Calculated properties

crystal & symmetry & theory & DOS within ~0.2 eV of E$_F$ [states/eV per atom] & mean Fermi velocity ⟨v$_F$⟩ [10⁵ m/s] \\
\hline
vanadium digermanide (VGe$_2$) & I4/mmm, tetragonal & AM05 & 0.421 & 4.855 \\